DFT (r2SCAN) gives YSc5In3 in P63/mcm a magnetisation μ0M of 0.15 T and a spin polarization at the Fermi level of 77 %.

r²SCAN+U gives orthorhombic vanadium(III) oxyfluoride (VOF) in Ama2, No. 40 a magnetisation μ0M of 0.71 T.

DFT (r2SCAN) predicts that tetragonal CrCu4Te4 in I-42m, No. 121 has a magnetisation μ0M of 0.14 T and a spin polarization at the Fermi level of 34 %.

DFT (r2SCAN) gives tetragonal BiNi2Sc5 in I4/mcm, No. 140 a magnetisation μ0M of 0.079 T and a spin polarization at the Fermi level of 27 %.

DFT (r2SCAN) gives orthorhombic Eu3O4Br in Cmcm, No. 63 a magnetisation μ0M of 1.43 T.

DFT (r2SCAN) predicts that Fe3Co2Pt3 in Immm has a magnetisation μ0M of 1.57 T and a spin polarization at the Fermi level of -63 %.

DFT (r2SCAN) gives hexagonal GaAgPu in P-6m2, No. 187 a magnetisation μ0M of 1.03 T and a spin polarization at the Fermi level of 46 %.

r²SCAN+U predicts that cubic InNi2O4 in Fd-3m, No. 227 has a magnetisation μ0M of 0.45 T and a spin polarization at the Fermi level of 100 %.